{"compound": "α-Mg2GeO4", "method": "r2SCAN", "average linear thermal expansion coefficient at 300 K [10⁻⁶/K]": 9.7, "mean coefficient of linear thermal expansion from 300 to 1000 K [10⁻⁶/K]": 11.7, "direction-averaged linear thermal expansivity at 300 K from a full quasi-harmonic calculation [10⁻⁶/K]": 10.1, "average Gruneisen parameter at 300 K": 1.24, "thermal pressure slope αV·KT at 300 K [MPa/K]": 3.4, "zero-point volume expansion [% of volume]": 1.00}
{"compound": "2H-CuScO2", "space_group": "P63/mmc", "method": "r2SCAN", "average linear thermal expansion coefficient at 300 K [10⁻⁶/K]": 3.9, "mean coefficient of linear thermal expansion from 300 to 1000 K [10⁻⁶/K]": 5.3, "direction-averaged linear thermal expansivity at 300 K from a full quasi-harmonic calculation [10⁻⁶/K]": 4.0, "average Gruneisen parameter at 300 K": 0.64, "thermal pressure slope αV·KT at 300 K [MPa/K]": 1.6, "zero-point volume expansion [% of volume]": 0.67}
{"compound": "Bi3SbTe6", "space_group": "R-3m, no. 166", "method": "r2SCAN+rVV10", "average linear thermal expansion coefficient at 300 K [10⁻⁶/K]": 14.0, "mean coefficient of linear thermal expansion from 300 to 1000 K [10⁻⁶/K]": 14.2, "average Gruneisen parameter at 300 K": 0.97, "thermal pressure slope αV·KT at 300 K [MPa/K]": 1.1, "zero-point volume expansion [% of volume]": 0.24, "equilibrium volume at 300 K [Å3/atom]": 34.96}
{"compound": "Zn3Zr3C", "space_group": "Fd-3m, no. 227", "method": "r2SCAN", "average linear thermal expansion coefficient at 300 K [10⁻⁶/K]": 9.9, "mean coefficient of linear thermal expansion from 300 to 1000 K [10⁻⁶/K]": 10.8, "direction-averaged linear thermal expansivity at 300 K from a full quasi-harmonic calculation [10⁻⁶/K]": 10.4, "electronic part of the thermal expansion [10⁻⁶/K]": 0.2, "average Gruneisen parameter at 300 K": 1.65, "thermal pressure slope αV·KT at 300 K [MPa/K]": 3.9}
{"compound": "Sn2ZnMgAs4", "space_group": "I-4, no. 82", "method": "r2SCAN+rVV10", "average linear thermal expansion coefficient at 300 K [10⁻⁶/K]": 5.2, "mean coefficient of linear thermal expansion from 300 to 1000 K [10⁻⁶/K]": 5.7, "direction-averaged linear thermal expansivity at 300 K from a full quasi-harmonic calculation [10⁻⁶/K]": 5.3, "average Gruneisen parameter at 300 K": 0.61, "thermal pressure slope αV·KT at 300 K [MPa/K]": 0.91, "zero-point volume expansion [% of volume]": 0.36}
{"compound": "ordered Sn0.25Ge0.75O2", "space_group": "Immm, no. 71", "method": "r2SCAN", "average linear thermal expansion coefficient at 300 K [10⁻⁶/K]": 5.8, "mean coefficient of linear thermal expansion from 300 to 1000 K [10⁻⁶/K]": 7.4, "direction-averaged linear thermal expansivity at 300 K from a full quasi-harmonic calculation [10⁻⁶/K]": 6.0, "average Gruneisen parameter at 300 K": 1.32, "thermal pressure slope αV·KT at 300 K [MPa/K]": 3.8, "zero-point volume expansion [% of volume]": 0.76}
{"compound": "Ca3BN3", "space_group": "P4/mmm, no. 123", "method": "r2SCAN", "average linear thermal expansion coefficient at 300 K [10⁻⁶/K]": 12.1, "mean coefficient of linear thermal expansion from 300 to 1000 K [10⁻⁶/K]": 13.4, "direction-averaged linear thermal expansivity at 300 K from a full quasi-harmonic calculation [10⁻⁶/K]": 12.8, "average Gruneisen parameter at 300 K": 1.43, "thermal pressure slope αV·KT at 300 K [MPa/K]": 3.1, "zero-point volume expansion [% of volume]": 0.85}
{"compound": "AgCuCdSiS4", "space_group": "I-4", "method": "r2SCAN", "average linear thermal expansion coefficient at 300 K [10⁻⁶/K]": 8.0, "mean coefficient of linear thermal expansion from 300 to 1000 K [10⁻⁶/K]": 8.9, "direction-averaged linear thermal expansivity at 300 K from a full quasi-harmonic calculation [10⁻⁶/K]": 8.4, "average Gruneisen parameter at 300 K": 0.96, "thermal pressure slope αV·KT at 300 K [MPa/K]": 1.7, "zero-point volume expansion [% of volume]": 0.56}